DFT results

formula; space group; case; functional; remark; result
HfSiO4; I41/amd; Mg on Si's site; r²SCAN; this charge state isn't settled; "magnesium Bader net charge at a total defect charge of +3 1.75 e; magnesium Bader net charge at a total defect charge of +2 1.75 e; magnesium Bader net charge at a total defect charge of +1 1.74 e; magnesium Bader net charge at a total defect charge of -2 1.73 e"
unpassivated clean AlSb(110) surface; -; neutral Mg atom on Al's site, 1.61 nm² supercell; r2SCAN+rVV10; -; "Bader atomic charge of Mg in layer 1 1.49 e; Bader charge of Mg in the first subsurface layer 1.54 e; Bader charge of Mg in the third atomic layer 1.54 e; Bader charge of the Mg atom in the fourth atomic layer 1.54 e; q_Bader(Mg), sixth atomic layer 1.54 e"